Calculated properties

## As2 In5 Mg2 P8 Si2 Tl1 (space group P-421m)
G₀W₀@r2SCAN (with r2SCAN's spin-orbit coupling added) results
computed least direct gap by G0W0 with spin-orbit coupling: 1.15 eV
computed excess of the least direct gap over the band gap by G0W0 with spin-orbit coupling: 0.00 eV

## (310) Sr1 Zn11 surface (space group I41/amd)
r2SCAN results
surface energy: 1.06 J/m2

## Ge1 Hf2 Sb1 (space group Cmcm)
r2SCAN results
mean surface energy of the equilibrium shape: 0.52 J/m²
share of the equilibrium shape on its main form of face: 60 %
flatness of the equilibrium shape: 3.14
elongation of the equilibrium shape: 1.01
sphericity of the equilibrium shape: 0.70
formation energy of a 5 nm particle: -0.489 eV per atom

## Li3 Mg1 N3 Si1 (space group Pbca)
r2SCAN results
energy of formation: -0.94 eV/atom

## (121) Al1 Ga1 O4 Zn1 surface (space group Imma)
r2SCAN results
remark: may be polar
surface energy: 1.73 J/m2

## Ge2 Hf1 Y1 (space group Pmn21)
r2SCAN results
volume: 20.3 Å³/atom

## zinc chloride (space group P42/mnm)
an optimally tuned hybrid (PBE-based, with a spin-orbit correction) results
computed excess of the least direct gap over the band gap, by the optimally tuned hybrid: 0.00 eV

## vanadium(II) fluoride (space group Pnma)
r2SCAN results
shear modulus: 23 GPa
Young's modulus: 59 GPa

## Er1 Ni6 Pb1 Pt24 (space group P4/mmm)
r2SCAN results
shear modulus: 65 GPa
Young's modulus: 177 GPa

## (011) Ce1 Ni3 surface (space group Pmma), no spin
r2SCAN+rVV10 results
work function: 3.32 eV

## SrB4O7 (space group P21212)
HSE06 results
computed least direct gap: 9.67 eV

## InTaN2 (space group Ima2)
r2SCAN results
energy of formation: -0.64 eV/atom